DFT results

When a surface Cu atom (bonded to H and 9 Cu; level with the adsorbate-free surface's top heavy atom; one of 2 alike) beside the adsorbed product of the step N2H4 → NHNH2* + H* (N2H4 dissociates at a bond to H) on bare Cu(111) (coverage 1.14 per nm²) is calculated with r2SCAN ΔSCF on r2SCAN+rVV10 geometries (remark: the product may have lower forms), the core-level Cu 2p3/2 binding energy (from the Fermi level, calibrated to one measured line) is 932.75 eV, the core-level Cu 2p3/2 binding-energy shift (relative to the substrate's own line) is -0.06 eV, the initial-state part of the Cu 2p3/2 shift (relative to the substrate's own line) is -0.12 eV and the final-state (screening) part of the Cu 2p3/2 shift (relative to the substrate's own line) is 0.06 eV.
We ran PBEsol ΔSCF on r2SCAN+rVV10 geometries on a surface Cu atom (bonded to H and O, and to Si of the adsorbate; 0.7 Å below the adsorbate-free surface's top heavy atom) beside reacted trisilylamine (split into H8NSi3 (on Cu and O) and H (on Cu)) on bare Cu2O(111) (coverage 0.81 per nm²) (remark: its lab check passed, but had no case like this; another termination may be more stable; the surface is metastable, as it has a lower form; its calibration, in a metal, may not carry over; other products may be lower; less sure for a transition metal in a compound) and found that its core-level Cu 2p3/2 binding energy (from the vacuum level of the adsorbate-free surface, calibrated to one measured line) is 937.98 eV.